Computed values

According to PBE+D3, an ultrathin sheet of BiAsN2F2 has a calculated energy band gap of 2.25 eV.
According to LDA, WCrP2Cl2 (P-6m2) (P = 0.5 GPa) has a calculated energy band gap of 0.00 eV.
At the HSE06@PBE level, an ultrathin sheet of In6Te3SeS2 shows a calculated energy band gap of 2.06 eV.
At the HSE03 level, AlB3N4 (Imm2) shows a calculated energy band gap of 3.71 eV.